Formula  Space group  Method  Calculated widest band gap in the vicinity of the Fermi level [eV]  Calculated E$_{LUMO}$ − E$_{HOMO}$ [eV]
GaAl$_{5}$Sb$_{6}$  P3m1  PBE+D3  0.774  0.774